When Pb on Hf's site in monoclinic HfO2 [P21/c] (net spin 1 μB at charge +1 and 0 μB at charge 0) is calculated with HSE06 (remark: such values missed their lab check), the effective harmonic phonon energy of the q = +1 potential energy curve in the +1/0 configuration coordinate diagram is 25 meV, the lattice relaxation energy in charge state 0, starting from the relaxed structure of charge state +1 is 1.22 eV, the HR factor, q = 0, starting at the q = +1 geometry is 36, the effective harmonic phonon energy of the q = 0 potential energy curve in the +1/0 configuration coordinate diagram is 29 meV and the full width at half maximum of the emission band at 0 K for electron capture at charge +1 is 0.54 eV.
We ran B2GP-PLYP-D3(BJ)//ωB97X-D3(BJ) on gaseous RhCl2Br⁺ (quartet, cation of: bromodichlororhodium) (remark: a ground state's spin is unsure) and found that its doublet–quartet electronic energy gap (ED − EQ) is 0.17 eV.
When the product complex for the gas-phase ligand-exchange reaction InF3 + Al(C2H5)3 → In(C2H5)F2 + Al(C2H5)2F (singlet spin state) is calculated with ωB97X-D3(BJ), the r_Al–F (bond formed during the reaction) is 1.82 Å and the Al–F Mayer BO (bond made in the reaction) is 0.63.
We ran LAK on RbC8 [Fddd, #70] (r2SCAN-optimized geometry with lattice parameters a < b < c) and found that its product of bulk resistivity and electron mean free path for current along a, with constant mean free path is 15.9 ×10⁻¹⁶ Ω m², its (ρ₀λ)_b, constant mean free path is 15.9 ×10⁻¹⁶ Ω m², its ρ₀λ product along c (constant mean free path approximation) is 157 ×10⁻¹⁶ Ω m² and its resistivity-mean free path product ρλ in the constant-λ approximation (from the orientationally averaged conductivity) is 22.7 ×10⁻¹⁶ Ω m².
We ran B3LYP-D4/C-PCM on the first transition state in the aqueous cleavage of the Y-O bond of Y(OH)2(H2O)-OY(OH)2(H2O) (a cluster model of Y2O3) by H2O2 (keeping its O-O bond) (3 further explicit waters, etchant at 1 mol/L, a path on which the metal first binds the new group; at this point: Y-O forms) and found that its d(Y–O) for the bond to the leaving group is 2.311 Å, its magnitude of the imaginary vibrational frequency is 105 cm^-1, its length of the partially formed Y-O bond is 3.008 Å and its angle between the incoming and leaving groups at the reaction center is 123 °.
We ran rev-vdW-DF2//r2SCAN+rVV10 on MoOF4 adsorbed on a full inhibitor layer of (dimethylamino)trimethylsilane (bound by SiMe3(NMe2) + H* → SiC3H9* + C2H7N; 2.8 per nm²) on amorphous SiO2 surface bearing 4.1 OH groups per nm² (supercell area of 1.45 nm²) (remark: not checked against measurements; one patch of a glass that a learned potential made; the slab has a lower form) and found that its non-dissociative adsorption energy (negative if bound) is -0.40 eV.
We ran LAK on r2SCAN geometries on a Zn atom (bonded to 4 O; 3.88 Å from the defect) at an O vacancy holding two H (charge 0; as two H on metals; the missing O was bonded to 1 In, 1 Ga and 1 Zn; nearest metals Zn at 1.9 Å, Ga at 1.9 Å, In at 2.3 Å, Zn at 3.4 Å and Zn at 3.5 Å) in amorphous oxide with a metal composition of In:Ga:Zn = 5:1:6 (remark: such values missed their lab check; a learned potential made the glass) and found that its QCC C_Q for Zn-67 is 35.3 MHz.
We ran ωB97M-V/SMD//B3LYP-D4 on the first transition state in the aqueous cleavage of the Ti-N bond of Ti(OOH)(OH)2-NHTi(OH)3 (a cluster model of titanium nitride in peroxide) by HCl (3 further explicit waters, etchant at 1 mol/L, its parts already together, a path on which the metal first binds the new group; at this point: Ti-Cl forms) and found that its Ti-N Wiberg bond order (bond to the leaving group) is 0.51, its IAO charge on the central Ti atom is 1.38 e, its q_IAO(leaving N) is -0.95 e and its WBI(Ti–Cl, forming) is 0.12.